Calculated properties

aqueous hydrolysis by water of the Hf-O bond in the hafnium silicate cluster model HfF3-OSi(OH)3, pure-water hydrolysis, 3 explicit water molecules added by ωB97M-V/C-PCM//B3LYP-D4 (remark: this method missed its lab check; the change with temperature is unreliable; the metal has fewer neighbors than in many solids, so may react far more easily than its film; the metal may hold too few waters; ωB97M-V's barriers on metals are below measured ones; forms with a further bridge, which can be much lower, were left out) -> common logarithm of the transition-state theory (TST) rate per bond per second in pure water at 80 °C 4.0, common logarithm of the transition-state theory (TST) rate per bond per second in pure water at 160 °C 5.5
clean Si(001)-2×1, strained by +1.5% in its plane, neutral As atom on Si's site, 2.44 nm² cell by HSE06-D3(BJ)//r2SCAN+rVV10 (remark: a carrier lies partly on the slab's underside; its k-points omit Γ, so the gap may be too wide; the reference's carrier lies at the surface, so it depends on that one's depth) -> theoretical slab band gap with As in the top atomic layer 0.80 eV, energy of the highest occupied slab level, As in the top atomic layer, vacuum-referenced -5.40 eV, lowest unoccupied level of the slab with arsenic in the top atomic layer, relative to vacuum -4.60 eV
chlorine substituting for oxygen in amorphous indium gallium zinc oxide (In:Ga:Zn = 3:1:1), per-site values, averaged by HSE06 (remark: a learned potential made the glass; not checked against measurements; some sites trap no further electrons; some of its traps are shallow in r2SCAN, and may ionise in a larger cell) -> (+1/-1) CTL below the CBM -1.12 eV
Al3Ir (space group P63/mmc), free-standing 1.35 nm diameter [2-1-10] nanowire, 40 atoms per repeat, as Al30Ir10 by r²SCAN -> N(EF) 0.317 states/(eV atom)
ordered Hf0.5Zr0.5O2 (space group Pc), La–Ti defect pair (La_Hf–Ti_Hf), polar orthorhombic phase, Hf and Zr in alternate (001) planes, charge 0, spin 1/2, about C1 symmetry, nucleus: Ti with 7 O at 1.86 to 2.40 Å, part of the defect, 2.16 Å from the atom with the most spin by HSE06 (remark: transition-metal guests' couplings missed their lab check; a lower, rearranged state exists; much of the isotropic part may be the PAW potential's error; the orbital term is left out, and may be large) -> A_iso(⁴⁷Ti) 3.41 MHz
breakup of surface-bound (CH3)2NNH2 into adsorbed N(CH3)2 and NH2 fragments on the (0001) face of ruthenium already carrying 5.9 CH3 per square nanometer, slab cell with a surface area of 1.02 nm² by harmonic transition-state theory on optB88-vdW//rev-vdW-DF2 (remark: the same calculation in rev-vdW-DF2 missed its lab check on clean surfaces' barriers; any barrier to entering the layer is left out; may be too fast, as any rise to the separated fragments isn't counted) -> log10 of the reactive sticking probability at 300 °C, assuming no blocking by the layer -0.1
reaction Co(tmeda)Cl2* → Co(CH3N(CH3)CH2CHN(CH3)CH3)Cl2* + H* on Si-terminated CoSi2(111) precovered with 5.4 CH3 per nm², 1.49 nm² cell, tmeda: tetramethylethylenediamine by harmonic transition-state theory on rev-vdW-DF2 (remark: this method missed its lab check on clean surfaces' barriers; the surface itself rearranges; only an estimate, as no saddle converged; may be too fast, as any rise to the separated fragments isn't counted) -> log10(kf/s⁻¹) at 200 °C 2.4, log10(kf/s⁻¹) at 300 °C 4.1, log10(kf/s⁻¹) at 400 °C 5.3
amorphous InGaZnO4 with 6.9 OH per nm², C atom (in C12H29N3Ta; bonded to 2 H, N and C; one of 4 alike) of the adsorbed product of the step O-H* + Ta(NtBu)(NEt2)3 → O-Ta(NtBu)(NEt2)2* + HNEt2, coverage 0.86 per nm² by r2SCAN ΔSCF on r2SCAN+rVV10 geometries (remark: its lab check passed, but had no case like this; one small patch, and a learned potential made the glass; the surface is metastable, as it has a lower form; the product may have lower forms) -> EB(C 1s) (adsorbate-free surface E_vac = 0, calibrated to one experimental line) 290.25 eV
amorphous Ga-Zn-O with Ga:Zn = 1:1, O atom (bonded to 1 Ga and 3 Zn; 3.63 Å from the defect) at an O vacancy holding one H (charge -1; as H on metal; the missing O was bonded to 2 Ga and 2 Zn; nearest metals Ga at 1.1 Å, Ga at 1.7 Å, Zn at 2.3 Å, Zn at 2.4 Å and Zn at 3.5 Å) by LAK on r2SCAN geometries (remark: such values missed their lab check; a learned potential made the glass; metals trap two of the electrons; the sign means little, as η is near 1) -> oxygen-17 quadrupolar coupling C_Q -2.29 MHz
organosilica glass (SiCOH) with Si:CH3 = 3:1 (model composition Si30C10O55H30), reaction Si-O + HBr → Si-Br + H-O of one molecule with one Si-O bond, in the pre-reaction complex at one 1.65 Å bond selected for its low-energy transition state, attacked Si coordinated to 3 O and 1 C, leaving O to 2 Si at 122° to that bond by r2SCAN+rVV10 (remark: the glass is a bond-switching model) -> d(Si–O) between the attacked and leaving atoms 1.67 Å, r(Si_attacked–Br_molecule) 4.31 Å, separation of the migrating hydrogen from the molecule-derived bromine 1.44 Å, d(O_leaving–H_transferred) 2.01 Å
amorphous In-Zn oxide (In:Zn = 1:2), O atom (bonded to 2 In and 2 Zn; 3.31 Å from the defect) at an O vacancy (charge +2; the missing O was bonded to 3 Zn; nearest metals Zn at 2.1 Å, Zn at 2.2 Å, Zn at 2.8 Å, Zn at 2.8 Å and Zn at 3.2 Å) by r²SCAN (remark: such values missed their lab check; a learned potential made the glass) -> oxygen-17 quadrupolar coupling C_Q -2.04 MHz, electric field gradient asymmetry parameter 0.63
zinc-blende SiGe (space group F-43m), Ni on Si's site, an ordered alloy, charge -1, spin 1/2, about Cs symmetry, nucleus: Ni with 4 Ge at 2.29 to 2.35 Å, part of the defect and with the most spin by HSE06 (remark: not checked against measurements; not the lowest state that a search found; not HSE06's ground state) -> CQ(⁶¹Ni) -50.5 MHz, asymmetry parameter η 0.02
Co (space group Fm-3m), (335) surface, unreconstructed, vicinal to (111) by r2SCAN+rVV10 on rescaled PBEsol geometries (remark: not checked against measurements) -> work function 4.79 eV [measured: Co (fcc, Fm-3m): work function = 5 eV]
fluorine substituting for oxygen in amorphous indium gallium zinc oxide (In:Ga:Zn = 1:3:2), parent site O, CN = 4: Ga 1.89 Å, Zn 1.99 Å, Zn 1.99 Å, Zn 2.00 Å, Fermi level: CBM, references: ½F2, ½O2 by HISS (remark: a learned potential made the glass; not checked against measurements; one site in one model) -> formation energy at charge +1 -0.34 eV
reaction Cr(C2H4)(CO)4(g) + e⁻ → Cr(CO)4⁻(g) + C2H4(g) by PBE0-D3(BJ)//ωB97X-D3(BJ) (remark: not checked against measurements) -> thermochemical onset at 0 K -0.33 eV
H2F3⁻-induced silicon–oxygen bond cleavage in Si(OH)3–OB(OH)3⁻ (a molecular model of borosilicate glass) in aqueous medium, associative attack at 1 molar etchant, with 3 more water molecules included explicitly by r2SCAN-D4/SMD//B3LYP-D4 (remark: this method missed its lab check; the change with temperature is unreliable; continuum solvation is poor at so high a charge) -> log10 k (Eyring, per bond, k in s⁻¹, 80 °C, 1 M etchant) 5.7
vitreous As2Se3, one CO molecule, bottleneck geometry for a single cell: centre to nearest atom of the empty glass 2.17 Å, shortest guest–glass separation C···Se 3.07 Å by r2SCAN+rVV10 (remark: not checked against measurements; a learned potential made the glass) -> permeation activation energy EP (maximum along the most favorable pathway through the glass, measured from the free gas) 0.53 eV, migration energy Em (deepest site to the peak of the lowest-barrier path across the glass) 0.75 eV, zero-point energy (ZPE) correction to the energy barrier for permeation 0.03 eV
a-HfO2 on monolayer WS2, Hf atom (bonded to 7 O at 2.03 to 2.26 Å; 2.7 Å from the defect's centre; 4.8 Å into the amorphous HfO2 from the interface) at interstitial H (charge +1; 5.8 Å into the amorphous HfO2 from the interface) in a stack by r2SCAN ΔSCF on HSE06+D3(BJ) geometries (remark: atoms' shifts narrowly missed their lab check; one small model of the interface; the frozen core made Hf's shifts 21% too large in test molecules) -> Hf 4f XPS peak shift toward higher binding energy from the average position inside the amorphous HfO2 before the defect is introduced 0.31 eV
bixbyite In2O3 (space group Ia-3), vacancy of In next to interstitial F, on the In site with 6 O neighbours at a mean 2.19 Å, net spin 1 μB at charge -1 and 0 μB at charge -2 by DD-r2SCAN (remark: one charge is never the lowest (negative U); the same atoms are lower as another defect; it has rearranged away from the named sites) -> (-1/-2) CTL above the VBM 1.93 eV, (-1/-2) CTL below the CBM 1.59 eV
polar orthorhombic Hf0.75Zr0.25O2 (space group 29) with a cation-site Si fraction of 3.12%, zero stress, single Hf23Zr8SiO64 SQS, single domain, axis 1 ∥ long axis, axis 3 ∥ P (fluorite reference) by r2SCAN+rVV10 (remark: not checked against measurements) -> piezoelectric charge constant d33 -2.4 pm/V, piezoelectric charge constant d31 -4.6 pm/V, piezoelectric charge constant d32 -1.8 pm/V, piezoelectric charge constant d15 -5.0 pm/V, piezoelectric charge constant d24 13.7 pm/V, effective thin-film piezoelectric constant d33,f, clamped in plane, along c -4.03 pm/V
cubic Y2O3 (space group Ia-3), F on O's site next to Zr on Y's site, charge -2, on the Y site with 6 O at 2.25 to 2.33 Å, atom: Zr with 5 O at 2.09 to 2.86 Å, part of the defect by HSE06 ΔSCF on r2SCAN geometries (remark: such values missed their lab check, which had only other elements; the ground state's spin is unsure) -> Zr 3d BE shift referenced to the zirconium-on-yttrium defect with charge +1 -3.17 eV
amorphous indium gallium zinc oxide with an atomic ratio of In:Ga:Zn = 2:3:1, O atom (bonded to 1 Ga and 2 Zn at 1.83 to 1.98 Å), pristine, quenched model 8 by HSE06 on r2SCAN geometries (remark: such values missed their lab check; a learned potential made the glass) -> oxygen-17 quadrupolar coupling C_Q 3.78 MHz
Sn at the Rh(111)/TiN(111) coincidence interface with N-terminated TiN, area per solute 1.00 nm², supercell with 16:13 surface cells, rotation angle 13.9°, in-plane strains in TiN of -0.4% and -0.4% by RPBE (remark: the same calculation in r2SCAN missed its lab check; an idealized interface, with no sites tried inside the TiN) -> Rice-Wang change in cleavage work per impurity atom (negative when embrittling), impurity left on the TiN side of the cleaved interface -0.71 eV
aqueous-phase scission of the Si-O linkage by HF in the Si(CH3)(OH)2-OSiH3 cluster representing a low-κ SiCOH dielectric, associative attack at 1 molar etchant, with 4 more water molecules included explicitly by ωB97M-V/SMD//B3LYP-D4 (remark: this method missed its lab check) -> electronic energy ΔE of the prereaction complex referenced to the free reactants -45.3 kJ mol⁻¹, electronic energy ΔE of the first TS (formation of the silicon-fluorine bond) with the isolated reactants as zero -1.3 kJ mol⁻¹, electronic energy of intermediate 1 (adduct) referenced to the infinitely separated reactants -19.6 kJ mol⁻¹, ΔE(TS2, H transfer) relative to separated reactants -16.6 kJ mol⁻¹, electronic energy of the second intermediate (adduct) relative to the isolated reactants -24.2 kJ mol⁻¹, electronic energy of TS3 (Si-O bond cleavage) relative to the separated reactants -21.1 kJ mol⁻¹